Computed values

According to HISS + transition-state theory with r2SCAN prefactors, O vacancy in amorphous In–Ga–Zn–O with a cation ratio In:Ga:Zn of 2:1:1 (sample #2, 171 atoms) (remark: a learned potential made the glass; not checked against measurements; corrected for the glass's own relaxation) has a log10 diffusion coefficient (cm²/s) of the defect with charge +2 at T = 100 °C of -17.2, a log10 diffusion coefficient (cm²/s) of the defect with charge +2 at T = 200 °C of -13.6, a log10 diffusion coefficient (cm²/s) of the defect with charge +2 at T = 300 °C of -11.2 and a log10 diffusion coefficient (cm²/s) of the defect with charge +2 at T = 400 °C of -9.6.
According to PBEsol on HSE06 geometries, the Ir_Si defect in 4H-silicon carbide [P6_3mc] (4H polytype, charge 0, spin 1/2, on the hexagonal site of Si, about Cs symmetry, nucleus: C with 4 Si at 1.87 to 1.88 Å, 4.79 Å from the atom with the most spin) has a ¹³C isotropic hyperfine parameter a_iso of 12.0 MHz, an anisotropic ¹³C HFC A_aniso (A∥ = A_iso + 2A_aniso) of 1.40 MHz and a Voronoi spin population of the atom of 0.015 electrons.
According to a mean-field microkinetic model on optB88-vdW//rev-vdW-DF2 (worse than guessing on published processes), thermal ALD of W on W(110) from WF6, then N2H4 (doses: 10 Pa for 2 s then 100 Pa for 10 s, with 5 s purges) (remark: this model missed its lab check; saturation is unsure, as dense layers rebuild the surface; self-limited growth) has a net W gain per ALD cycle at a substrate temperature of 400 °C of 0.35 atoms/nm².
At the rev-vdW-DF2 level, TaBr* → Ta* + Br* on Al3Ta(110), Al termination, I precoverage 2.9 nm⁻² (periodic surface cell of 1.4 square nanometres) (remark: this method puts whole depositions too far uphill; an adsorbed state may be short-lived) shows a reaction energy E_rxn, non-interacting separate adsorbates of 0.12 eV.
According to HSE, an O vacancy near the interface of amorphous HfO2 on amorphous InGaZnO4 (6.7 Å into the amorphous InGaZnO4 from interface 2, total charge +1, reaction: H in the O vacancy → the vacancy + H on a nearby anion) (remark: one path at one site in one model; a route with other bond changes is lower; not checked against measurements) has a forward activation energy of 1.54 eV and an E_TS − E_FS of 0.91 eV.
At the PW6B95-D3(BJ)//ωB97X-D3(BJ) level, the gas-phase reaction RuF5 + HBr → RuBrF4 + HF (remark: the same calculation in ωB97M-V missed its lab check on transition metals' reaction enthalpies) shows a heat of reaction ΔH at 298 K of -92.3 kJ/mol.
According to r2SCAN ΔSCF on r2SCAN+rVV10 geometries, a surface Cu atom (bonded to 9 Cu, and to Cl and W of the adsorbate; 0.1 Å above the adsorbate-free surface's top heavy atom; one of 2 alike) beside intact adsorbed WCl5 on bare Cu(111) slab (θ = 1.14 nm⁻²) (remark: its lab check passed, but had no case like this; may be in another magnetic state) has a Cu 2p3/2 core-level binding energy (CLBE, Fermi-level reference, aligned to one measured peak) of 932.04 eV, a Cu 2p3/2 BE shift from the substrate signal of -0.76 eV, a Cu 2p3/2 BE shift from the substrate line (initial-state part only) of 0.10 eV and a ΔBE_final(Cu 2p3/2) vs. substrate peak of -0.86 eV.
At the HSE level, the F_i–Al_Si pair in α-quartz silica (N↑ − N↓ equivalent to 0 μB at q = 0 and 1 μB at q = -1) (remark: the same atoms are lower as another defect) shows a ΔQ (0/-1) of 9.82 amu^½ Å and a max. atomic displacement, 0/-1 of 1.84 Å.
At the HISS level, the C-for-O substitution with H introduced near the bixbyite In2O3(001)/amorphous Al2O3 heterointerface (located in bixbyite-type In2O3 at a distance of 6.2 Å from interface 1) (remark: one site in one model; a nearby site is lower; a lower state of another sort isn't counted; includes a wider rearrangement of the stack; an unsure charge correction; not checked against measurements) shows an energy gain on capture of a free H atom (positive if bound) without change of the charge state +4 of 1.81 eV.
At the HISS level, the V_Si(H)_3 defect near the interface of a SiO2 overlayer on Si(001), model 2 (z = 2.7 Å into Si, with z = 0 at interface 1) (remark: one site in one model; shallow levels aren't counted; includes a wider rearrangement of the stack) shows a stable defect charge at E_F − E_V = 0, with E_V that of Si of 1 e and a defect charge state with the Fermi level at the Si conduction band edge of 0.00 e.
According to r²SCAN, ordered Y-for-Al substitution (1 per 4 Al sites) in AlN (aluminum nitride) [P6_3mc] (wurtzite, charge-neutral Al3YN4 cell, space group P3m1, Y occupying entire (0001) planes, (10-10)[-12-10] shear with all other stress components relaxed) (remark: the cell distorts with no load, and only one orientation of that was followed; a plane has slipped, so the cell is no longer wurtzite) has an E_strain at shear strain γ = 21% of 145.9 meV/atom and an E_strain at shear strain γ = 24.5% of 183.5 meV/atom.
According to r2SCAN with semicore states, an O atom (bonded to 3 Ga at 1.82 to 1.93 Å) in a-In–Ga–Zn–O with cation ratio In:Ga:Zn = 1:4:1 (pristine, quenched model 8) (remark: such values missed their lab check; a learned potential made the glass) has a nuclear quadrupole coupling constant C_Q of ¹⁷O of 4.84 MHz.
At the LAK on r2SCAN geometries level, a Ga atom (neighbours O at 1.82, 1.84, 1.86 and 1.87 Å; nearest metal Zn at 2.76 Å; 3.96 Å from the defect) at an O vacancy (charge +2; the missing O was bonded to 2 Ga and 1 Zn; nearest metals Zn at 2.2 Å, Ga at 2.4 Å, Ga at 2.9 Å, Zn at 3.3 Å and Ga at 3.3 Å) in amorphous Ga-Zn-O with Ga:Zn = 5:1 (remark: such values missed their lab check; a learned potential made the glass; includes a lasting rearrangement of the glass) shows a NQCC C_Q for Ga-71 of 12.2 MHz and an asymmetry parameter η of the electric field gradient tensor of 0.29.
According to r²SCAN, a vacancy of O next to a vacancy of Zr in HfZrO4 [Pc] (on the O site with 1 Hf + 2 Zr neighbours at a mean 2.11 Å, net spin 0 μB at charge -2 and 1 μB at charge -3) (remark: this method missed its lab check) has a (−2/−3) charge transition level above the VBM of 4.17 eV and a (−2/−3) charge transition level below the CBM of 0.30 eV.
According to r²SCAN, an In atom (bonded to 5 O; to 6 O without the defect; 2.47 Å from the defect) at an O vacancy holding one H (charge -1; as H on metal; the missing O was bonded to 1 In, 2 Ga and 1 Zn; nearest metals Zn at 1.9 Å, Ga at 1.9 Å, In at 2.5 Å, Ga at 2.9 Å and Ga at 3.1 Å) in amorphous InGaZnO4 (remark: such values missed their lab check, which had only other elements; a learned potential made the glass; it may ionize in a larger cell; metals trap two of the electrons, and in HSE06 such forms are almost never as stable as charge +1; includes a lasting rearrangement of the glass) has a ¹¹⁵In quadrupolar coupling constant C_Q of 387 MHz and an asymmetry parameter η of the electric field gradient tensor of 0.30.
At the HSE level, an O vacancy with added 2 H near the interface of amorphous HfO2 on amorphous SiO2 (2.0 Å into the amorphous HfO2 from interface 1) (remark: one site in one model) shows a net spin polarization N↑ − N↓ in charge state +2 of 0.00 μB.
According to r²SCAN, a regular Si-N bond near the interface of Si3N4 on the polar faces of Al0.25Ga0.75N (1.1 Å into the amorphous Si3N4 from interface 2, the N face, (000-1), of Al0.25Ga0.75N against Si3N4, total charge 0, reaction: among the atoms of Si-N + a free H atom, a step that forms N-H) (remark: one path at one site in one model; a more direct path may be much lower; an end point may not be fully relaxed; more than one step, with one saddle converged; not checked against measurements) has an energy of the transition state relative to the neutral site alone and a free H atom of -0.37 eV.
At the LAK on r2SCAN geometries level, an O atom (neighbours Zn at 1.97 Å (which has 4 O), In at 2.09 Å (3 O), In at 2.31 Å (6 O), In at 2.40 Å (5 O); 3.37 Å from the defect) at an O vacancy with one H 2.7 Å away (charge 0; as H on metal; the missing O was bonded to 3 In; the metals nearest to the vacant site are In at 1.7 Å, Zn at 2.4 Å, In at 2.5 Å, Zn at 2.5 Å and Zn at 3.2 Å) in amorphous In-Zn oxide (In:Zn = 2:1) (remark: not checked against measurements; a learned potential made the glass; the structure isn't a minimum in HSE06; it may ionize in a larger cell; this form is never the stable one in HSE06) shows a ¹⁷O isotropic hfcc of -27.5 MHz, a principal ¹⁷O HFCC (smallest in magnitude) of -15.5 MHz, a principal value of A(¹⁷O) with the second-largest magnitude of -15.6 MHz and a principal ¹⁷O hyperfine coupling constant of largest magnitude of -51.4 MHz.
At the LAK on r2SCAN geometries level, an O atom (bonded to 3 In at 2.02 to 2.12 Å) in a-In–Ga–Zn–O with cation ratio In:Ga:Zn = 10:1:1 (pristine, quenched model 7) (remark: such values missed their lab check; a learned potential made the glass) shows a nuclear quadrupole coupling constant C_Q of ¹⁷O of 4.79 MHz.
According to binary-encounter-Bethe (BEB) theory on Hartree-Fock orbitals with an ωB97M-V threshold, gaseous HfCl3(OMe) (name: trichloro(methoxo)hafnium) (remark: not checked against measurements) has a Maxwellian electron-impact ionization rate coefficient at T_e = 2 eV of 2.2e-16 m³/s.
At the r²SCAN level, decohesion at a (111) layer of phosphorus atoms substituting for silicon in CoSi2 (cobalt disilicide) [Fm-3m] (fluorite (C1) structure, 2.05 P atoms/nm², i.e. 1 per 4 primitive cells of the cleavage plane, no net charge in the cell, fracture between atomic planes separated by 1.53 Å, both surfaces terminated by Si, P located on the relaxed fracture surface) shows a P Bader charge of -0.37 e, a shortest phosphorus-cobalt distance of 2.224 Å and a height h_P above the highest host surface atom of 0.02 Å.
According to harmonic transition-state theory on RPBE//rev-vdW-DF2, the formation of Ni(PF3)3* and PF3* from Ni(PF3)4* on the Ni/Si-terminated (111) facet of NiSi already carrying 2.6 Si adatoms per nm² (periodic surface cell of 1.54 square nanometres) (remark: may be too fast, as any rise to the separated fragments isn't counted) has a reactive sticking coefficient at 300 °C (log10) of -18.4.
At the rev-vdW-DF2 level, AlCl3 adsorbed on Al/Rh-terminated RhAl(110) precovered with 5.9 Cl per nm² (1.01 nm² cell) (remark: an adsorbed state may be short-lived) shows a shortest Al–Rh bond length between adsorbate and surface of 2.47 Å, a shortest Al_ads–Al_surf distance of 3.00 Å, a shortest Cl–Al bond length between adsorbate and surface of 2.40 Å and a max. Al-Cl bond length (adsorbate) of 2.30 Å.
According to r2SCAN+rVV10//rev-vdW-DF2, the reaction Mo(NH3)(PF3)3* → Mo(PF3)3* + NH3* on Mo/N-terminated β-Mo2N(001) (remark: the same calculation in rev-vdW-DF2 missed its lab check; the top lies below the separated reactants or products) has a transition-state energy relative to the adsorbed reactant of -0.02 eV.
At the HSE level, the Be_Si defect in Si2CN4 (silicon carbodiimide nitride) [Aea2] (Δμ_i = 0 for all elements, relative to the elemental phases) (remark: not checked against measurements) shows a defect formation enthalpy with the Fermi energy at midgap of 1.65 eV, a stable charge state q at midgap E_F of -2 e, an energy of formation for net charge +1 with the electron chemical potential at the VBM of 4.32 eV, an energy of formation for net charge 0 with the electron chemical potential at the VBM of 4.75 eV, an energy of formation for net charge -1 with the electron chemical potential at the VBM of 5.73 eV and an energy of formation for net charge -2 with the electron chemical potential at the VBM of 7.44 eV.
At the r2SCAN+rVV10 level, polar orthorhombic (Pca21) HfO2 with Y on 12.5% of the cation sites and compensating vacancies on 3.12% of the O sites ((001) film at +2% biaxial strain, one quasi-random Hf28Y4O62 cell, uniform polarization reversal through the tetragonal structure) (remark: not checked against measurements; the tetragonal structure is distorted; the reversed state isn't stable) shows a barrier toward the tetragonal phase of 34.5 meV per formula unit.
At the rev-vdW-DF2 level, the reaction Zr(N(CH3)2)3Cp(g) + 2 SiH3N(CH3)2(g) → ZrSi2(s) + 5 CH3NCH2(g) + 5/2 C2H4(g) + 3 H2(g) (remark: this method missed its lab check, putting depositions too far uphill) shows a ZPE-uncorrected reaction energy (electronic energies only) of 6.59 eV, a reaction Gibbs energy at 200 °C with all gaseous species at partial pressures of 1 bar of 0.86 eV, a reaction Gibbs energy at 300 °C with all gaseous species at partial pressures of 1 bar of -0.19 eV and a reaction Gibbs energy at 400 °C with all gaseous species at partial pressures of 1 bar of -1.25 eV.
According to PBEsol ΔSCF on r2SCAN+rVV10 geometries, a surface Hf atom (bonded to 3 O, 3 F and H, and to C and Zn of the adsorbate; 2.6 Å below the adsorbate-free surface's top heavy atom) beside intact adsorbed ZnEt2 on a-HfO2 (6.7 F/nm²) (θ = 0.84 nm⁻²) (remark: its lab check passed, but had no case like this; one small patch, and a learned potential made the glass; the surface is metastable, as it has a lower form; its calibration, in a metal, may not carry over; a bond of the surface opens; less sure for a transition metal in a compound) has a Hf 4f7/2 BE (vs. E_vac of the adsorbate-free surface, one-point calibration to experiment) of 22.08 eV.
At the rev-vdW-DF2 on r2SCAN+rVV10 geometries level, one He atom on free-standing graphene with a divacancy rebuilt as three pentagons and three heptagons (remark: r2SCAN+rVV10 missed its lab check on the few such cases measured) shows an adsorption energy E_ads in the physisorbed state (negative when bound) of -0.022 eV.
At the ωB97M-V/C-PCM//B3LYP-D4 level, the aqueous cleavage of the Si-Si bond of Si(OH)-Si at a corner of a ten-atom cage cut from silicon and capped with H, as on a (111) face (a cluster model of silicon) by HF with H3O⁺ (associative alternative to the most favorable pathway found, 1 M etchant as a preformed complex, 3 added explicit waters) (remark: this method missed its lab check) shows a maximum Gibbs energy rise from the reactants or any minimum to a later transition state at 25 °C of 131.1 kJ/mol.
At the PBE0-D3(BJ) on r2SCAN+rVV10 geometries level, the reaction Al-O + HF → Al-F + H-O of one molecule with one Al-O bond in amorphous MgAl2O4 (at one 1.76 Å bond picked for a low transition state, with the attacked Al bonded to 4 O, and the leaving O to 2 Al and 1 Mg at angles of 109° and 151° to the bond) (remark: the same calculation in r2SCAN+rVV10 missed its lab check on reaction energies; a learned potential made the glass; other bonds change too; the search is unsure in glasses with a metal; the attacked bond doesn't fully break) shows a net reaction energy E_rxn (reference: molecule in vacuum and empty glass matrix, negative values favorable) of -0.69 eV.
At the rev-vdW-DF2 + harmonic transition-state theory level, near-surface diffusion of atomic O into the Ru(10-11) slab (weakest-bound of 10 O adatoms per supercell (15.1 atoms/nm²), from its preferred subsurface site in the top 2.15 Å to its preferred site 2.15 to 4.3 Å below the surface, others still adsorbed) (remark: not checked against measurements) shows a log₁₀[k(200 °C)/s⁻¹] of -11.2, a log₁₀[k(300 °C)/s⁻¹] of -6.9 and a log₁₀[k(400 °C)/s⁻¹] of -4.0.